Computed values

At the r2SCAN+rVV10 level, the reaction H* + H* → H2(g) (recombinative desorption) at the two atoms of one dimer (Ge-H and Ge-H) on otherwise clean Si0.5Ge0.5(001)-2×1, strained to the lattice of Si (−2.0%) (2.36 nm² cell) (remark: one random arrangement of the alloy; other bonds change too; the surface rearranged as it relaxed) shows a zero-point correction to the activation barrier of -0.11 eV and a zero-point correction to the reaction energy (to the separated products) of -0.14 eV.